First-principles data

Compound  Symmetry  System  Functional  Result  experiment
ordered PtSi0.25Ge0.75  #6  +1% biaxial strain parallel to (001)  optB88-vdW  cell volume per atom 17.1 Å³ per atom  -
ε-Bi2O3  Pccn  -  B3LYP  theoretical band gap 3.76 eV  Bi2O3 (phase not stated): band gap = 2.8 eV (300 K, direct)